crystal & symmetry & case & functional & result \\
\hline
Hf7Sr & #25 & biaxial ε∥ = +2.25%, (001) plane & DFT (PBEsol) & calculated VBM–CBM gap 0.00 eV \\
Hf2S3Te & #156 & - & PBE+D3(BJ) & DOS within ~0.2 eV of EF 0.207 states/eV per atom \\
CoNi3Ge2Si2 & Pm & +2.4% biaxial strain in the (001) plane, other dimensions held & SevenNet-0 (machine-learned potential) & strain energy 15.27 meV/atom; average in-plane stress (tensile positive) 7.445 GPa \\
WV2NbSi8 & #47 & at 4 GPa & PET-OMat-S (machine-learned potential) & average volume per atom 13.3 Å^3/atom \\